Calculated properties

When rhombohedral Ga2Al5As5Sb2 in No. 160 is calculated with vdW-DF-cx, the electron effective mass is 0.36 mₑ.

When tetragonal BeZnS2 in No. 115 is calculated with PBEsol, the total (electronic + ionic) dielectric constant is 8.3.

When monoclinic SnPbGe3Si3 in No. 6 is calculated with SCAN, the formation energy is 0.21 eV/atom.

When SnO2 in Cc is calculated with r2SCAN, the one-third of the trace of the high-frequency dielectric tensor is 2.761 and the static refractive index n(0) averaged over directions is 1.662. Measurements on SnO2 (rutile, P42/mnm) find an electronic permittivity of 3.9 and a refractive index of 2.006.

When triclinic tantalum diarsenide (TaAs2) in No. 2 is calculated with PET-OMAD-S (machine-learned potential), the cell volume per atom is 17.7 Å3/atom.

When triclinic AgInTeSe in No. 1 is calculated with PBEsol, the density is 7.452 g/cc, the mean nearest-neighbour distance is 2.774 Å, the length of lattice vector a is 7.051 Å, the cell parameter along the b axis is 7.061 Å, the c lattice constant is 7.078 Å and the avg. distance from Se to its 6 NNs is 2.831 Å.

We ran r²SCAN+D3(BJ)-ATM on hexagonal KLuO2 in No. 194 and found that its formation energy is -3.07 eV/atom.

When tetragonal AuMg4 in No. 139 is calculated with HSE06 (remark: doubtful: it relaxed to a cell whose proportions differ from the given one's by over 8%), the lowest ω_opt(Γ) (< 0 if imaginary) is 81.30 cm^-1.